DFT results

Q: What does r²SCAN+rVV10 give for a freestanding (100)-oriented tetragonal HfO₂ (P42/nmc) thin film with a thickness of 8 cation layers (orientation given for a 3.6 × 3.6 × 5.2 Å bulk cell, top and bottom each with 1 × (O exchanged for 2 F) per 37 Å²) (remark: not checked against measurements; it may have no barrier to the lower form; only metastable; the k-mesh can miss a band edge)?
A: The electron affinity from the bulk CBM, averaged over both surfaces is 3.21 eV.

Task: estimate the one-shot HSE06 on r²SCAN+rVV10 orbitals and geometries result for an unsupported 4-cation-layer slab model of the brookite TiO₂ (111) surface (hkl in the 9.2 × 5.4 × 5.1 Å cell setting, 4 HF/74 Å² adsorbed on each face) (remark: not checked against measurements; sensitive to the arrangement of H; one-shot gaps come out too wide in this compound; the k-mesh can miss a band edge).
Answer: electron affinity from the bulk CBM, averaged over both surfaces 4.54 eV